DFT results

According to PBEsol, YHfCo11 [Imm2] (+2.25% shear strain between [001] and [010]) has an average nearest-neighbor distance ⟨dNN⟩ of 2.376 Å, a shortest center-to-vertex distance in the Y coordination polyhedron of 2.744 Å and a maximum first-shell Y–neighbour separation r_max of 3.253 Å. At the LDA level, B1 AgCl (+1% biaxial strain parallel to (001), zero out-of-plane strain) shows an average nearest-neighbor distance ⟨dNN⟩ of 2.677 Å, a shortest center-to-vertex distance in the Cl coordination polyhedron of 2.677 Å and a maximum first-shell Cl–neighbour separation r_max of 2.704 Å. According to PBEsol, Ti2PtNiSi2 [P21/m] (shear strain of +2.25% between the [100] and [010] directions) has an average nearest-neighbor distance ⟨dNN⟩ of 2.393 Å, a shortest center-to-vertex distance in the Pt coordination polyhedron of 2.420 Å and a maximum first-shell Pt–neighbour separation r_max of 2.944 Å. According to r2SCAN, a 2D sheet of Al5InTe3Se3 (biaxial strain ε∥ = +2%) has an average nearest-neighbor distance ⟨dNN⟩ of 2.554 Å, a geometric thickness (center to center of the outermost atoms) of 5.143 Å, a shortest center-to-vertex distance in the Te coordination polyhedron of 2.663 Å and a maximum first-shell Te–neighbour separation r_max of 2.707 Å.